Computed values

ordered Hf₀.₅Ti₁.₅CN (space group No. 166), neutral Hf on the Ti site (HfTi) (next to 3 C and 3 N), 32-atom cell, μi = μi(pure element)
functional: DFT (PBEsol)
formation energy E_f: 0.15 eV

Fr₂AgInCl₆ (space group No. 225), neutral vacant Cl site (VCl), 40-atom cell, μi = μi(pure element)
functional: r²SCAN+D4
formation energy E_f: 3.12 eV